formula & space group & theory & result & experimental value \\
\hline
Sb2Se3 & P21/m & r2SCAN+rVV10 & electron mass within layers 0.17 m_e; electron density of states mass 0.21 m_e; effective density of conduction states at 300 K 2.4e+18 per cm³; distance to the next conduction band 0.46 eV; hole mass 0.16 m_e; hole mass within layers 0.11 m_e & - \\
m-GaTe & - & r2SCAN+rVV10 & electron mass within layers 0.24 m_e; electron density of states mass 0.63 m_e; effective density of conduction states at 300 K 1.3e+19 per cm³; distance to the next conduction band 0.00 eV; hole mass 0.56 m_e; hole mass within layers 0.89 m_e & hole mass = 1.34 m_e (monoclinic) \\
ThFeBr6 & C2/c & r2SCAN+U+rVV10 & electron mass within layers 15 m_e; electron density of states mass 14 m_e; effective density of conduction states at 300 K 1.3e+21 per cm³; distance to the next conduction band of its spin 0.15 eV; hole mass 16 m_e; hole mass within layers 11 m_e & - \\
LaPuNI2Br & C2/m & r2SCAN+rVV10 & electron mass within layers 30 m_e; electron density of states mass 15 m_e; effective density of conduction states at 300 K 1.4e+21 per cm³; distance to the next conduction band of its spin 0.00 eV; hole mass 18 m_e; hole mass within layers 12 m_e & - \\